DFT results

Formula	Space group	Method	Magnetic moment [μB per atom]
cubic MnCoNiPb	F4̄3m, No. 216	PBE	1.31